First-principles data

Calculations on the reaction Si-Si + HF → Si-F + H-Si of one molecule with one Si-Si bond in a-SiO_x with x = 1.75 (simulation cell: Si40O70) (at one 2.37 Å bond picked for a low transition state, with the attacked Si bonded to 3 O and 1 Si, and the leaving Si to 3 O and 1 Si at angles of 107°, 110° and 112° to the bond, before the molecule comes) with r2SCAN+rVV10 (remark: the glass is a bond-switching model) yield a Bader charge of the attacked Si of 2.45 e and a Bader charge of the leaving Si of 2.54 e.
With PBEsol on rescaled r2SCAN geometries, we obtain for Cl trapped at a vacancy of Al in Al3Sc [Pm-3m] (Cl next to 8 Al and 4 Sc, including the vacancy's formation, Cl taken from Cl2 gas, removed Al referred to the pure element) (remark: not checked against measurements) a solution energy (without zero-point energy) of 1.23 eV and a solution energy (with zero-point energy from r2SCAN) of 1.23 eV.
With ωB97M-V with measured sublimation enthalpies, we obtain for the reaction Ru(acac)2(CO)2(g) + 6 Zn(C2H5)2(g) → Ru(s) + 6 Zn(g) + 15 C2H4(g) + 6 CO(g) + 7 H2(g) (acac: acetylacetonate) (remark: this method missed its lab check) a reaction enthalpy at 298 K of 18.16 eV.
With ωB97M-V//ωB97X-D3(BJ), we obtain for the gas-phase dissociation B(vinyl)⁻ → B + C2H3⁻ (remark: not checked against measurements) a dissociation energy at 0 K of 4.26 eV.